Computed values

[rev-vdW-DF2] CH₃CH(CH₃)NH* dissociating to CH₃CH(CH₃)N* + H* on Al/Cu-terminated η2-CuAl(001) (b < c < a) (remark: this method missed its lab check): E_a from the adsorbed reactant = 1.49 eV
[DD-PBE0 on HSE06 geometries] monoclinic ZrO2 (P21/c), Ge on Zr's site next to a vacancy of O, charge -1, spin 1/2, on the O site with 3 Zr at a mean 2.09 Å, about C1 symmetry, nucleus: Zr with 6 O at 2.04 to 2.28 Å, 2.89 Å from the atom with the most spin: atomic spin population (Voronoi partitioning) = 0.172 electrons
[r2SCAN] amorphous indium gallium oxide with an atomic In:Ga ratio of 1:2, In atom (bonded to 5 O; 3.73 Å from the defect) at interstitial H (charge -1; as a hydroxyl; nearest metals Ga at 2.5 Å, Ga at 2.6 Å, In at 2.6 Å, Ga at 2.8 Å and In at 2.8 Å) (remark: such values missed their lab check, which had only other elements; a learned potential made the glass; metals trap two of the electrons, and in HSE06 such forms are almost never as stable as charge +1; includes a lasting rearrangement of the glass): ¹¹⁵In C_Q = 268 MHz, quadrupole asymmetry parameter η = 0.58
[PBEsol on rescaled r2SCAN geometries] an extra O atom in amorphous W64B20N16, mean over cells, without zero-point energy (remark: not checked against measurements; an unconverged hop may be higher; for H in metallic glasses such barriers are mostly above the measured ones; a learned potential made the glass): per-atom permeation barrier with respect to gaseous triplet O₂ = -0.38 eV
[r2SCAN+rVV10] a single Ru adatom on Ag(111) under 3% of biaxial tension (remark: not checked against measurements): adatom migration barrier for hopping in the most favorable direction = 0.039 eV
[PBEsol on HSE06 geometries] HfZrO4 (Pc), C on O's site next to Si on Hf's site, polar orthorhombic phase, Hf and Zr in alternate (001) planes, charge -1, spin 1/2, on the O site with 2 Hf and 2 Zr at a mean 2.19 Å, about C1 symmetry, nucleus: O with 2 Hf at 2.07 to 2.12 Å and 1 Zr at 2.14 Å, 4.39 Å from the atom with the most spin (remark: this charge is never the stable one): ¹⁷O hyperfine coupling (A_xx + A_yy + A_zz)/3 = -8.11 MHz, anisotropic ¹⁷O hyperfine coupling constant b (A∥ = a + 2b) = -2.65 MHz, e²qQ/h for ¹⁷O = 1.49 MHz, atomic spin population (Voronoi partitioning) = 0.016 electrons
[ωB97X-D3(BJ)] the product complex of the gas-phase protolysis TaH3(CH3O)2 + H2 → TaH4(CH3O) + CH3OH, singlet: d(H–O) for the bond formed by the reaction = 0.97 Å, Mayer bond order (MBO) of the H–O bond created during the reaction = 0.94
[PBEsol] amorphous InGaZnO₄ slab bearing 6.9 OH per square nanometer of surface, band of the O-H stretch of OH bonded to two Zn (one mode per cell) at the reacting site before the step O-H* + SiH3(NiPr2) → O-SiH3* + HNiPr2, slab model with a cell area of 1.2 nm² (remark: not checked against measurements; one small patch, and a learned potential made the glass): integrated IR absorption intensity per cell, polarised along the surface normal = 15 km/mol
[HSE06] N on O's site near the interface of amorphous SiO2 on amorphous InGaZnO4, 0.3 Å into the amorphous SiO2 from interface 1, at a site bonded to 1 In + 1 Si + 1 Zn (remark: one site in one model; this method missed its lab check): one third of the trace of the 17O hyperfine tensor A, atom with the most spin, charge state +2 = -44.9 MHz
[HISS] an O vacancy near the interface of orthorhombic Hf0.5Zr0.5O2(100) on amorphous Al2O3, 3.9 Å into the amorphous Al2O3 from interface 2, at a site bonded to 3 Al, Fermi level at the VBM of orthorhombic Hf0.5Zr0.5O2, against O2 molecules (remark: one site in one model; a nearby site is lower; a lower state of another sort isn't counted; includes a wider rearrangement of the stack; not converged with the cell's size; a lower structure may be missing; not checked against measurements): E^f (q = +2) = -3.20 eV
[HSE06 ΔSCF] amorphous Al₂O₃/amorphous InGaZn₄O₇ heterostructure, Zn atom (bonded to 3 O at 1.93 to 2.10 Å and 1 N at 2.04 Å; bonded to the added N; 5.4 Å into the amorphous InGaZn4O7 from the interface) at N on O's site with added H (charge 0; 6.8 Å into the amorphous InGaZn4O7 from the interface) in a stack (remark: atoms' shifts narrowly missed their lab check; one small model of the interface; includes a wider rearrangement of the stack): Zn 2p core-electron binding energy shift (ΔCEBE), zeroed at the interior average of the amorphous InGaZn₄O₇ film without the defect = 0.17 eV
[r2SCAN+rVV10//rev-vdW-DF2] reaction MoOCl4(g) + Si3H8(g) → MoSi2(s) + SiCl4(g) + 3 H2(g) + H2O(g) (remark: this method missed its lab check, putting depositions too far uphill): ZPE-uncorrected reaction energy (electronic energies only) = -4.66 eV, thermodynamic driving force as ΔG of reaction at 200 °C, each gas at 1 bar = -5.92 eV, thermodynamic driving force as ΔG of reaction at 300 °C, each gas at 1 bar = -6.19 eV, thermodynamic driving force as ΔG of reaction at 400 °C, each gas at 1 bar = -6.45 eV
[PBEsol on r2SCAN geometries] interstitial Sb in phosphosilicate glass, one P to every eight Si, charge q = -1, E_F − E_VBM = E_g/2, mean of the per-cell minimum-energy sites (remark: not checked against measurements; the glass is a bond-switching model): dissolution energy relative to bulk Sb = 3.63 eV, insertion energy relative to an isolated Sb atom = 0.53 eV
[r2SCAN on PBEsol geometries] hexagonal Sc₂Al (P6₃/mmc), chemical (antisite) disorder, chemical long-range order 0.76 on a scale from 0 for random to 1 for ordered: g(E_F), electronic density of states per atom at the Fermi level = 0.99 states/(eV atom), ΔE per atom with respect to the ideal crystal = 0.086 eV atom⁻¹
[HSE06] Si2CN4 (Aea2), Sc on Si's site (remark: less sure for a partly filled d or f shell; a charge may not be stable; the carriers may be the host's own; the host's gap may be too narrow; not checked against measurements): charge-state transition level (+/0) referenced to the VBM = 0.10 eV, charge-state transition level (+/0) under the CBM = 5.69 eV
[ωB97M-V//ωB97X-D3(BJ)] gas-phase abstraction ScCp2Cl + H → ScCp2 + HCl (remark: this method missed its lab check on activation energies; the saddle lies below the separated products): enthalpy of the doublet transition state relative to the separated reactants at 298 K = 25.2 kJ mol⁻¹
[rev-vdW-DF2] subsurface O_i beneath Al/Rh-terminated RhAl(110), 1.3 × 10¹⁴ O atoms/cm², most stable position down to a depth of 2.15 Å: O vib. freq. (fixed host, min. of 3 modes) = 89 cm⁻¹, middle of three vibrational eigenfrequencies with only the O atom free to move = 485 cm⁻¹, largest of the three oxygen vibration frequencies in the rigid-lattice approximation = 645 cm⁻¹
[r2SCAN] zinc blende AlN with Be on 12.5% of the cation sites and Ti on 12.5% of the cation sites, stress-free, one quasi-random Al36Be6Ti6N48 cell (remark: not checked against measurements): a = 4.358 Å
[HSE06 on r2SCAN geometries] amorphous indium zinc oxide with an atomic In:Zn ratio of 1:5, O atom (bonded to 2 In and 2 Zn at 1.98 to 2.18 Å), quenched structure 3, no defects (remark: such values missed their lab check; a learned potential made the glass): C_Q(¹⁷O) = -1.12 MHz
[DD-r2SCAN] cubic carbon (Fd-3m), substitutional B paired with substitutional O, ground-state structure at each charge state q: relaxation volume of the defect with charge +1, electron chemical potential at the VBM = 2.8 Å^3, relaxation volume for q = +1, E_F at the CBM = 3.7 Å^3, sensitivity of the defect formation energy to biaxial tensile strain in the (001) plane, charge state +1, electron chemical potential at the VBM = -145 meV/%, rate of change of the formation energy with uniaxial-stress tensile strain along [110], q = +1, Fermi energy at the valence band edge, lowest value over orientations = -81 meV/%, strain coefficient of the formation energy (tension positive) for uniaxial loading along [110] with free lateral relaxation, most positive over orientations, charge +1, Fermi level at E_V = -63 meV/%
[HISS] interstitial oxygen near the interface between amorphous Al₂O₃ and the underlying amorphous SiO₂, 5.5 Å from interface 2 in a-Al₂O₃, bonded to 1 O for q = +2 and to 2 Al for q = -2 (remark: one site in one model; the glass itself may hold the carrier; includes a wider rearrangement of the stack; not converged with the cell's size; an unsure charge correction; the same calculation in HSE06 missed its lab check): E(+2/+1) − E_V, with E_V of amorphous Al₂O₃ = 0.78 eV
[r2SCAN+rVV10] a rearranged form of hydroxylated tetragonal SrTiO3(001), SrO-ended, with OH that bridge two Sr and lattice OH, after adsorbing 5.0 HCl per nm², 1.21 nm² cell (remark: a rebuilt layer, which a real surface needn't reach): mean q_Bader(Sr) before modification, lifted surface Sr bonded to 3 added Cl atoms = 1.63 e, mean Bader charge on the modified surface, lifted Sr bonded to 3 added Cl = 1.65 e, Sr–O bond length before modification, averaged over the intact back bonds of raised surface Sr bonded to 3 added Cl = 2.532 Å, average length of the intact Sr–O back bonds after surface modification (lifted surface Sr bonded to 3 added Cl) = 2.562 Å
[r2SCAN+rVV10] GeSe glass, reaction Ge-Se + HF → Ge-F + H-Se of one molecule with one Ge-Se bond, one site chosen for a low-lying TS, d(Ge–Se) = 2.55 Å, ∠Ge–Se–Ge = 107°, 2 Se on the attacked Ge, 2 Ge on the leaving Se (remark: a learned potential made the glass; the attacked bond doesn't fully break): calculated supercell bandgap at the Γ point in the transition state = 0.89 eV, calculated E_g(Γ) of the product cell = 0.87 eV
[DD-PBE0 on HSE06 geometries] alpha-alumina, substitutional Ga impurity at the Al site paired with the O self-interstitial, charge state -1, total spin 1/2, approximate point group C1 (remark: this charge is never the stable one): spin population summed over all Al atoms = -0.03 electrons, spin population summed over all Ga atoms = 0.00 electrons, spin population summed over all O atoms = 1.02 electrons
[r2SCAN on HSE06 geometries] orthorhombic disilicon dinitride oxide (Cmc2₁), substitutional B impurity at the Si site paired with a substitutional P impurity at the Si site, charge +1, spin 1/2, about C1 symmetry, nucleus: B with 1 O at 1.43 Å and 3 N at 1.54 to 1.66 Å, part of the defect, 1.66 Å from the atom with the most spin (remark: not fully relaxed; in a test radical the isotropic part was over 25% off the all-electron value): isotropic hyperfine parameter a for ¹¹B = -17.4 MHz, axial part b of the boron-11 hyperfine tensor (where A∥ = a + 2b) = 1.64 MHz
[HSE06] quartz (silica) (P3₂21), substitutional B impurity at the Si site paired with a substitutional Zr impurity at the Si site, charge 0, spin 1/2, about C1 symmetry, nucleus: O with 1 B at 1.48 Å and 1 Zr at 2.06 Å, with the most spin: p-orbital spin population in the atom's PAW sphere = 0.497 electrons
[r2SCAN+rVV10] chlorinated monoclinic HfO2(-111), with 9.2 Cl per nm², ligand transfer Cl* + Zn(CH3)2 → CH3* + ZnCl(CH3), which hands CH3 to a top Hf atom (originally bonded to 4 O and 3 Cl), 1.31 nm² cell (remark: not checked against measurements; a far lower form of the product probably exists; includes the strain of a crowded layer; the product has a lower form): E_rxn, isolated reactants to isolated products = 1.45 eV, energy of the desorbed gaseous product relative to its adsorbed state = 0.96 eV
[HSE06] gallium nitride, substitutional Li impurity at the Ga site paired with a substitutional Zn impurity at the Ga site, charge -1, spin 1, about Cs symmetry, nucleus: Ga with 4 N at 1.92 to 1.95 Å, 1.95 Å from the atom with the most spin: nuclear quadrupole coupling constant (NQCC) of gallium-69 = 13.5 MHz, η = 0.55, atomic spin population (Voronoi partitioning) = -0.004 electrons, net s-electron spin within the atom's projector augmented-wave sphere = -0.005 electrons, p-orbital spin population in the atom's PAW sphere = -0.011 electrons, integrated d spin density inside the atomic PAW sphere = 0.010 electrons
[RPBE on r2SCAN+rVV10 geometries] orthorhombic (Pca2_1) Hf₀.₅Zr₀.₅O₂(001) ferroelectric capacitor with Ta-terminated TaN(111) electrodes at zero bias, 8 cation planes thick, ordered alloy, rock-salt TaN strained to fit the film, abrupt single-domain model, polarization counted from cubic fluorite, with 1/2 O removed and 1/2 F added for each outermost cation at its top interface, polarized toward the top interface (remark: not checked against measurements; an electrode reconstructed; an electrode reconstructed in the reference capacitor): ΔΦ_Bn (top interface, vs. stoichiometric interface) = -0.27 eV
[optB88-vdW//rev-vdW-DF2] ZnI_ads → Zn_ads + I_ads on the (111) surface of copper (remark: the same calculation in rev-vdW-DF2 missed its lab check; an adsorbate has partly split; no saddle was found on the path): maximum energy along the proposed reaction path, relative to the adsorbed reactant = 0.00 eV
[ωB97X-D3(BJ)] transition state of the gas-phase ligand exchange W((CH3)3CN)2(N(CH3)2)2 + BH3 → WH((CH3)3CN)2(N(CH3)2) + BH2N(CH3)2, singlet pathway, elementary step 2 of 2: unsigned imaginary frequency ν_i = 112 cm⁻¹, W–B distance for the extra bond between the two reactants = 3.04 Å, W-B MBO (additional reactant–reactant bond) = 0.14, Hirshfeld charge of the first reactant fragment = 0.15 e
[r2SCAN] amorphous oxide with a metal composition of In:Ga:Zn = 5:1:6, In atom (bonded to 5 O; 2.04 Å from the defect) at an O vacancy with one H 2.7 Å away (charge -1; as H on metal; the missing O was bonded to 1 In and 3 Zn; the metals nearest to the vacant site are Zn at 1.6 Å, Zn at 1.8 Å, In at 2.0 Å, Zn at 2.2 Å and Zn at 3.1 Å) (remark: such values missed their lab check, which had only other elements; a learned potential made the glass; it may ionize in a larger cell; metals trap two of the electrons, and in HSE06 such forms are almost never as stable as charge +1): ¹¹⁵In C_Q = 256 MHz, quadrupole asymmetry parameter η = 0.78